Computed values

RuBC [Pmm2, No. 25] (1/1 SL) was studied in rVV10, where its average volume per atom equals 9.3 Å³/atom.

Within GGA-PBEsol, BeCu2SiSe2S2 [Amm2, No. 38] (3/3 SL) is found to have an E_f of -0.46 eV/atom.